{"formula": "SnV₄S₈ (tin vanadium sulfide)", "sg": "F4̄3m", "case": "(100) facet, terminated by 2 S over 2 S and 2 V, from the bulk band edges", "xc": "DFT-r2SCAN", "valence band maximum below the vacuum level [eV]": 5.4}
{"formula": "Ti₆Si₂B", "sg": "P6̄2m", "case": "(101̄0) facet, terminated by Ti over Si", "xc": "DFT-r2SCAN", "directionally averaged tensile surface stress [N/m]": 0.7}